the gas-phase protolysis Sn(CH3)2(OH)2 + H2O → Sn(CH3)(OH)3 + CH4 | ωB97M-V//ωB97X-D3(BJ) | ΔH_r(T = 298 K) -46.8 kJ mol⁻¹ | reaction Gibbs energy Δ_rG at 100 °C and 1 bar -41.2 kJ mol⁻¹ | reaction Gibbs energy Δ_rG at 200 °C and 1 bar -39.7 kJ mol⁻¹ | reaction Gibbs energy Δ_rG at 300 °C and 1 bar -38.3 kJ mol⁻¹ | reaction Gibbs energy Δ_rG at 400 °C and 1 bar -36.8 kJ mol⁻¹
vapor-phase protolysis AlH(CH3)2 + CH3CH(CH3)OH -> AlH(CH3CH(CH3)O)(CH3) + CH4 | PW6B95-D3(BJ)//ωB97X-D3(BJ) | ΔH_r(T = 298 K) -148.2 kJ mol⁻¹
gas-phase protolysis RhCp(CO)2 + HBr → RhBr(CO)2 + CpH | CCSD(T)//ωB97X-D3(BJ) (remark: the same calculation in ωB97M-V missed its lab check on transition metals' reaction enthalpies) | ΔH_r(T = 298 K) 93.8 kJ mol⁻¹
vapor-phase reaction Cp₂WH₂ + SiCl4 ⟶ Cp₂W(H)Cl + SiHCl3 | PW6B95-D3(BJ)//ωB97X-D3(BJ) (remark: not checked against measurements) | ΔH_r(T = 298 K) 16.8 kJ mol⁻¹
gas-phase proton-transfer reaction Ti(NH2)2Br2 + NH3 → Ti(NH2)3Br + HBr | ωB97M-V//ωB97X-D3(BJ) (remark: this method missed its lab check on transition metals' reaction enthalpies) | ΔH_r(T = 298 K) 73.4 kJ mol⁻¹ | reaction Gibbs energy Δ_rG at 100 °C and 1 bar 76.2 kJ mol⁻¹ | reaction Gibbs energy Δ_rG at 200 °C and 1 bar 76.2 kJ mol⁻¹ | reaction Gibbs energy Δ_rG at 300 °C and 1 bar 76.0 kJ mol⁻¹ | reaction Gibbs energy Δ_rG at 400 °C and 1 bar 75.5 kJ mol⁻¹
the gas-phase protolysis Ta(CH3O)I4 + CH3OH → Ta(CH3O)2I3 + HI | PBE0-D3(BJ)//ωB97X-D3(BJ) (remark: the same calculation in ωB97M-V missed its lab check on transition metals' reaction enthalpies) | ΔH_r(T = 298 K) -42.1 kJ mol⁻¹
the gas-phase protolysis SiCl4 + CH3C(O)OH → SiCl3OC(CH3)(O) + HCl | ωB97M-V//ωB97X-D3(BJ) | ΔH_r(T = 298 K) -3.1 kJ mol⁻¹ | reaction Gibbs energy Δ_rG at 100 °C and 1 bar 1.6 kJ mol⁻¹ | reaction Gibbs energy Δ_rG at 200 °C and 1 bar 3.2 kJ mol⁻¹ | reaction Gibbs energy Δ_rG at 300 °C and 1 bar 4.8 kJ mol⁻¹ | reaction Gibbs energy Δ_rG at 400 °C and 1 bar 6.3 kJ mol⁻¹
ligand redistribution RhHCl2(g) + SiH4(g) → RhH2Cl(g) + SiH3Cl(g) | r2SCAN-D4//ωB97X-D3(BJ) (remark: not checked against measurements) | ΔH_r(T = 298 K) -35.5 kJ mol⁻¹
gas-phase proton-transfer reaction SiH3N(CH3)2 + PH3 → CH3N(CH3)SiH2PH2 + H2 | CCSD(T)//ωB97X-D3(BJ) | ΔH_r(T = 298 K) -12.0 kJ mol⁻¹
gas-phase reaction Mo(MeCp)(CO)(NO) + SiH3NHSiH3 → MoH(N(SiH3)2)(MeCp)(CO)(NO), second reactant: a molecular model of an imide bridge; surface modeled: silicon nitride | ωB97M-V//ωB97X-D3(BJ) (remark: not checked against measurements; the path may end in a higher isomer of the product) | ΔH_r(T = 298 K) -90.8 kJ mol⁻¹ | reaction Gibbs energy Δ_rG at 100 °C and 1 bar -16.1 kJ mol⁻¹ | reaction Gibbs energy Δ_rG at 200 °C and 1 bar 3.8 kJ mol⁻¹ | reaction Gibbs energy Δ_rG at 300 °C and 1 bar 23.4 kJ mol⁻¹ | reaction Gibbs energy Δ_rG at 400 °C and 1 bar 42.8 kJ mol⁻¹
the gas-phase protolysis Sn(N(CH3)2)4 + HCl → Sn(N(CH3)2)3Cl + HN(CH3)2 | PBE0-D3(BJ)//ωB97X-D3(BJ) | ΔH_r(T = 298 K) -101.9 kJ mol⁻¹
Rh(CH2CHCH2)(CO)2 + CH3CH2I → Rh(CH2CHCH2)(C2H5)I(CO)2 (gas phase, oxidative addition) | PW6B95-D3(BJ)//ωB97X-D3(BJ) (remark: the same calculation in ωB97M-V missed its lab check on transition metals' reaction enthalpies; the path may end in a higher isomer of the product) | ΔH_r(T = 298 K) -32.0 kJ mol⁻¹